Within PBE0-D3(BJ), the gas-phase reaction SiF(CH3)3 → SiF(CH2)(CH3) + CH4 is found to have a magnitude of the transition state's imaginary frequency of 1109 cm-1, a C-H distance in the transition state (breaking bond) of 1.736 Å, a Si-C distance in the transition state (breaking bond) of 2.164 Å and a C-H distance in the transition state (forming bond) of 1.306 Å. Within DFT-PBEsol, a self-supporting film (orientation (100), thickness 1.73 nm) of cobalt (space group Fm-3m) (10 ML, T = 300 K, I ∥ [011], atomic-sphere projection) is found to have a share of the ballistic conductance (layer 1 from the top) of 10.8 %, a share of the ballistic conductance (layer 2 from the top) of 9.5 %, a share of the ballistic conductance (layer 3 from the top) of 9.8 %, a share of the ballistic conductance (layer 4 from the top) of 9.8 % and a share of the ballistic conductance (layer 5 from the top) of 10.1 %. the surface reaction SiH4* → SiH3* + H* on the Si-terminated PtSi(011) surface (axes b < a < c) was studied in rev-vdW-DF2 (remark: not checked against measurements), where its reaction energy (each species adsorbed separately) equals -1.32 eV. MgCu2-type Al2Sr (cell and coordinates from the r²SCAN meta-GGA) was studied in LAK, where its product ρλ of resistivity and mean free path (constant mean free path) equals 13.3 ×10⁻¹⁶ Ω m². the gas-phase reaction Y(iPr-fmd)3 + HF → YF(iPr-fmd)2 + HiPr-fmd (iPr-fmd: N,N'-diisopropylformamidinato) was studied in ωB97M-V//PBE0-D3(BJ) (remark: not checked against measurements), where its reaction enthalpy at 298 K equals -16.6 kJ/mol, its Gibbs energy of reaction at 298 K and 1 bar equals -43 kJ/mol, its Gibbs energy of reaction at 500 K and 1 bar equals -64 kJ/mol and its Gibbs energy of reaction at 700 K and 1 bar equals -84 kJ/mol. Within DFT-PBEsol, Al2Au2Sr (space group P4/nmm) (cell and coordinates from the r²SCAN meta-GGA) is found to have a product ρλ of resistivity and mean free path (constant mean free path, along a) of 10.9 ×10⁻¹⁶ Ω m², a product ρλ of resistivity and mean free path (constant mean free path, along c) of 32.5 ×10⁻¹⁶ Ω m² and a product ρλ of resistivity and mean free path (constant mean free path, from the conductivity's mean over directions) of 13.9 ×10⁻¹⁶ Ω m². A free-standing 1.15 nm thick (111) film of Al (space group Fm-3m) (5 atomic layers, with 7.3 N atoms/nm² adsorbed in an ordered layer on the top face) was studied in RPBE on rescaled r2SCAN geometries, where its density of states at the Fermi level (per atom of the conductor) equals 0.417 states/(eV atom). A Ru atom (in C8H10O2Ru; bonded to 6 C, and to N of the surface) of the adsorbed product of the step Ru(dmbd)(CO)3 → Ru(dmbd)(CO)2* + CO (dmbd = 2,3-dimethylbutadiene) on β-Si3N4(0001) (6.0 NH2/nm², 6.0 NH/nm²) (θ = 0.67 nm⁻²) was studied in r2SCAN ΔSCF on r2SCAN+rVV10 geometries (remark: not checked against measurements; the product may have lower forms; less sure for a transition metal in a compound), where its core-level Ru 3d5/2 binding-energy shift (relative to Ru bonded to 7 C in gaseous Ru(dmbd)(CO)3) equals -2.40 eV, its initial-state part of the Ru 3d5/2 shift (relative to Ru bonded to 7 C in gaseous Ru(dmbd)(CO)3) equals -1.65 eV and its final-state (screening) part of the Ru 3d5/2 shift (relative to Ru bonded to 7 C in gaseous Ru(dmbd)(CO)3) equals -0.75 eV.